DFT results

| formula | symmetry | functional | shear modulus [GPa] | elastic modulus (E) [GPa] |
|---|---|---|---|---|
| VHf2C3 | Immm, no. 71 | DFT-r2SCAN | 193 | 463 |